{"formula": "CuCo2Fe3(PO4)6", "sg": "P1", "xc": "r2SCAN+U", "mean Cu Bader volume [Å^3]": 7.7, "mean Co Bader volume [Å^3]": 9.1, "mean Fe Bader volume [Å^3]": 7.4, "mean P Bader volume [Å^3]": 2.8, "mean O Bader volume [Å^3]": 14.8}